DFT-r2SCAN run on indium zinc oxide (amorphous, 1 In per 5 Zn), O atom (bonded to 4 Zn; 3.06 Å from the defect) (the lower in coupling of 2 such) at an O vacancy holding one H (charge -1; as H on metal; the missing O was bonded to 2 In and 2 Zn; nearest metals Zn at 1.8 Å, Zn at 2.0 Å, In at 2.3 Å, In at 2.7 Å and Zn at 3.4 Å) (remark: such values missed their lab check; a learned potential made the glass; it may ionize in a larger cell; metals trap two of the electrons, and in HSE06 such forms are almost never as stable as charge +1) finished: ¹⁷O quadrupolar coupling constant C_Q = -2.11 MHz, electric field gradient asymmetry parameter = 0.69
r2SCAN with semicore states run on a-InGaZnO (In:Ga:Zn = 2:1:3), O atom (bonded to 4 In at 2.11 to 2.47 Å), no defects, quench #6 (remark: such values missed their lab check; a learned potential made the glass; the sign means little, as η is near 1) finished: ¹⁷O quadrupolar coupling constant C_Q = 1.55 MHz